Calculated properties

GGA-PBEsol run on Al₇GeC₄O₄ (space group Cm, monoclinic), closely spaced dopants (remark: doubtful) finished: pair interaction energy (negative = attractive) = -0.649 eV
LDA run on Zr2SO3I4 (space group P1) finished: m_e* = 1.88 m0
HISS run on Ni₃Fr₂S₄(110) (space group Fmmm, orthorhombic), film 5.1 angstroms in thickness finished: magnetization M = 0.22 μ_B/atom
r2SCAN+rVV10 run on WFe2Ni (space group I-4m2), (100) surface, 5.4 Å film (remark: doubtful: it includes the strain energy of another functional's geometry) finished: surface energy = 3.25 J/m2
r2SCAN+D3(BJ) run on WMoSe2Te2 (space group P-3m1) finished: unit-cell parameter a = 3.407 Å, length of lattice vector c = 27.26 Å
vdW-DF2 run on Rh₂CaGe₂ (space group P4/nmm, tetragonal), neutral rhodium vacancy (5-fold site), relative to the pure elements, supercell of 30 atoms (remark: doubtful: it includes the strain energy of another functional's geometry) finished: defect formation enthalpy ΔH_f = 0.10 eV
r²SCAN run on In6GaAs6Sb (space group P1) finished: unit-cell parameter a = 4.320 Å, length of lattice vector b = 9.668 Å, length of lattice vector c = 10.58 Å
GGA-PBEsol run on ZrTi2Pt3Si3 (space group P3m1), (11-20) surface, 4.2 Å film finished: surface energy = 2.12 J/m2